DFT results

CuRh5Fe2 [I4/mmm] / BEEF-vdW / ΔE_f -0.01 eV per atom
TaIr2Co [Amm2] / hybrid DFT (HSE06) / ΔE_f -0.47 eV per atom
ordered SnSe0.8Te0.2 [Immm] / DFT (r2SCAN) / ΔE_f -0.37 eV per atom
Cs2NbVS4 [P-6m2] / DFT-LDA / ΔE_f -1.40 eV per atom
Ni2Pt3Pd2 [I4mm] / DFT (r2SCAN) (remark: doubtful: it includes the strain energy of another functional's geometry) / ΔE_f -0.02 eV per atom
Ga7AlTe3Se5 [P3m1] / MACE-MPA-0+D3(BJ) (machine-learned potential) / ΔE_f -0.49 eV per atom
K2CAs2 [C2/m] / optB88-vdW / ΔE_f -0.08 eV per atom
NaAuCl4 [C2/c] / DFT (PBEsol) / ΔE_f -0.88 eV per atom
HgAl2Te4 [P-42m] / DFT (PBEsol) / ΔE_f -0.33 eV per atom
Pd2ZrMg [P6_3/mmc] / DFT (PBEsol) / ΔE_f -0.65 eV per atom
In3S4 [Cmmm] / DFT-LDA / ΔE_f -0.76 eV per atom
GdLaO3 [P63/mmc] / DFT (PBEsol) / ΔE_f -3.35 eV per atom
SnCd4STe2Se2 [C2/m] / SevenNet-0 (machine-learned potential) / ΔE_f -0.42 eV per atom
Sc2GeSe4 [P1], P1 site ordering, fraction of unlike pairs = 61% / DFT (r2SCAN) / ΔE_f -1.40 eV per atom
Sc3PSe2 [C2/c] / MACE-MPA-0 (machine-learned potential) / ΔE_f -1.64 eV per atom
Ni2Nb3Si3Ge [Cm] / hybrid DFT (HSE06) / ΔE_f -0.56 eV per atom
C20H18 [C2] / r2SCAN+D3(BJ) / ΔE_f -0.05 eV per atom
Ti2BiAs [R-3m] / PET-MAD-S 1.6 (machine-learned potential) / ΔE_f -0.60 eV per atom
Fe6PtMn [P-6m2] / hybrid DFT (HSE06) (remark: doubtful: it includes the strain energy of another functional's geometry) / ΔE_f -0.03 eV per atom
IrLa4SeS2 [P2/m] / DFT (PBEsol) / ΔE_f -1.73 eV per atom
PdNiZrSi2 [I-4m2] / AM05 / ΔE_f -0.87 eV per atom
Zn3Au8 [C2/m] / DFT (PBEsol) / ΔE_f -0.15 eV per atom
TiZnCdSe4 [I-4] / DFT (r2SCAN) / ΔE_f -0.89 eV per atom
Y5NiSe4 [I4/m] / DFT (PBEsol) / ΔE_f -1.56 eV per atom
ordered Ba0.75Sr0.25Po [Pm-3m] / LAK / ΔE_f -1.66 eV per atom
Ru6TiSi5 [Cmmm] / OFR2 (remark: doubtful: it includes the strain energy of another functional's geometry) / ΔE_f -0.68 eV per atom
AlAu3SbAs [P2_1/m] / hybrid DFT (HSE06) (remark: doubtful: it includes the strain energy of another functional's geometry) / ΔE_f -0.04 eV per atom
Rh7Fe [I4/mmm] / DFT (PBEsol) / ΔE_f -0.01 eV per atom
diindium selenide [C2/m] / DFT (PBEsol) / ΔE_f -0.25 eV per atom
Ru2NbTi3 [P4/mmm] / DFT (r2SCAN) / ΔE_f -0.56 eV per atom
AlCo4Ta3 [P4/mmm] / DFT-LDA (remark: doubtful: it includes the strain energy of another functional's geometry) / ΔE_f -0.35 eV per atom
InPd2Hf [P4/mmm] / DFT (r2SCAN) / ΔE_f -0.58 eV per atom